First-principles data

Formula	Symmetry	Method	Adsorption energy of HCOO by RPBE [eV]
SmCu6In6	Immm, No. 71	RPBE	-1.98